First-principles data

pyrochlore Y2Ge2O7 in Fd-3m by HSE => calculated band-gap energy 5.28 eV
V3N2 (vanadium nitride) in R-3c, (10-14) facet by r²SCAN => specific surface energy 2.53 J/m^2
Ni2SiO4 in Pnma, (100) surface by HSE06, as a correction to r²SCAN+U+rVV10 => ionization energy (HSE06) 6.28 eV, depth of the HSE06 conduction band minimum below the vacuum level 1.17 eV
intermetallic La23PdAl72 in P-6m2 by r²SCAN => crystallographic density D_x 4.09 g/cc, energy relative to the most stable decomposition products 45 meV per atom, cohesive energy per atom 4.12 eV/atom, DOS at the Fermi level 0.35 per eV per atom
Sr3FeTiO7 (strontium iron titanium oxide) in I4mm, neutral O-site vacancy (VO) by r²SCAN+U => change in total supercell magnetisation on introducing a vacancy 2 μB
ordered Ta0.5Nb0.5Al3 in P4/mmm by r²SCAN => bulk elastic modulus 140 GPa
Cr8 O48 Sc1 Te8 Y7 (1-101) in P-1 by r²SCAN+U (remark: may be polar) => specific surface energy 1.34 J/m^2
HgSc16Ge7Se32 in P-43m, (100) surface by r²SCAN => specific surface energy 0.45 J/m^2
Ag2 Ge1 S1 Se2 (100) in Cmc21 by r²SCAN+rVV10 => semi-local DFT electron affinity (EA) 4.80 eV, semilocal ionization energy 5.38 eV
Ba3Lu4O9 (barium lutetium oxide) in R3, (01-12) facet by r²SCAN => specific surface energy 0.98 J/m^2
SrBi2O4 in C2/m, Sc on Sr's site by a hydrogen-like model (on r²SCAN+rVV10's band mass) (remark: a hydrogen-like estimate) => depth of the defect donor level from the conduction band edge (HSE06 hybrid functional) 0.03 eV, deepest defect transition level measured from the nearer of the VBM and CBM (HSE06) 0.03 eV
La3HgBr3 (lanthanum mercury bromide) in Pm-3m by r²SCAN+rVV10 => average volume per atom 33.8 Å3/atom